DFT results

Formula	Symmetry	Case	Theory	Remark	Angle between the c axis and the displacement of the defect Mg atom [°]
wurtzite zinc oxide	P6<sub>3</sub>mc	Si<sub>Zn</sub>-Mg<sub>Zn</sub>, charge +2, Cs symmetry, local vibrational mode: the 7th highest of 9 found about its light atoms, in a phonon gap	DFT-r2SCAN	further local modes may be missing	87